1. ruthenium, Pt–vacancy pair (PtRu–VRu), lowest-energy structure on the migration pathway: RPBE (remark: a rival form or path lies close; the same calculation in PBEsol missed its lab check) lowest eigenvalue of the elastic dipole tensor (positive for lattice expansion) -4.9 eV, median of the three elastic dipole tensor eigenvalues (positive when the crystal tends to expand) -4.6 eV, highest principal component of the elastic dipole tensor, P_max (positive for expansion of the host) -3.6 eV